Calculated properties

bare Si(100), with buckled dimers (p(2×2)), Mg atom (in C5H5Mg; bonded to 5 C, and to 2 Si of the surface) of the adsorbed product of the step MgCp2 → Mg(C5H5)* + C5H5*, coverage 0.85 per nm² by HSE06 ΔSCF on r2SCAN+rVV10 geometries (remark: not checked against measurements; the product may have lower forms) -> core-level Mg 2p3/2 binding-energy shift (relative to Mg bonded to 10 C in gaseous MgCp2) -1.45 eV
α-cristobalite SiO2(101) surface with 4.9 single silanol groups per nm², Mg atom (bonded to 4 N, and to O of the surface) of intact adsorbed bis(N,N'-diisopropylacetamidinato)magnesium, coverage 0.61 per nm² by r2SCAN ΔSCF on r2SCAN+rVV10 geometries (remark: not checked against measurements; at best metastable, as a reacted form is lower) -> core-level Mg 2p3/2 binding-energy shift (relative to Mg bonded to 4 N in gaseous Mg(iPr-amd)2) 0.90 eV, initial-state part of the Mg 2p3/2 shift (relative to Mg bonded to 4 N in gaseous Mg(iPr-amd)2) 1.37 eV, final-state (screening) part of the Mg 2p3/2 shift (relative to Mg bonded to 4 N in gaseous Mg(iPr-amd)2) -0.47 eV
hydroxylated α-Al2O3(0001) termination with 15.3 μ-OH/nm², Mg atom (bonded to 3 C, and to 3 O of the surface) of intact adsorbed MgCp2, coverage 0.73 per nm² by HSE06 ΔSCF on r2SCAN+rVV10 geometries (remark: not checked against measurements; partly dissociated, with a bond stretched by over 18%) -> core-level Mg 2p3/2 binding-energy shift (relative to Mg bonded to 10 C in gaseous MgCp2) -2.77 eV
bare, unpassivated (100) MgO, surface Mg atom (bonded to 5 O, and to F of the adsorbate; level with the adsorbate-free surface's top heavy atom) beside intact adsorbed hexafluoroacetylacetone (enol), coverage 0.71 per nm² by HSE06 ΔSCF on r2SCAN+rVV10 geometries (remark: its lab check passed, but had no case like this; at best metastable, as a reacted form is lower; a bond of the surface opens) -> core-level Mg 2p3/2 binding-energy shift (relative to the substrate's own line) 1.07 eV